DFT results

According to DFT-r2SCAN, AlLaCaO4 (I4mm) (calculated at 300 K) has a median MFP of heat-carrying phonons of 24 nm, a median group velocity of heat-carrying phonons of 3.9 km s⁻¹ and a median τ_ph (heat carriers) of 6.5 ps.

At the r2SCAN+rVV10 level, CsTbSiS4 (P212121) (at 300 K) shows a median v_g (heat carriers, highest-κ direction) of 1.3 km s⁻¹ and a κ-weighted median phonon lifetime for transport along the most conductive direction of 9.0 ps.